Calculated properties

the reaction Ir(acac)3* → Ir(CH3C(O)CC(CH3)O)(acac)2* + H* on Ir(111) precovered with 1.2 acac per nm² (1.61 nm² cell, acac: acetylacetonate) was studied in harmonic transition-state theory on rev-vdW-DF2 (remark: this method missed its lab check on clean surfaces' barriers; any barrier to entering the layer is left out; may be too fast, as any rise to the separated fragments isn't counted), where its decadic logarithm of the reactive sticking coefficient at 300 °C in the absence of blocking by the layer equals 0.0.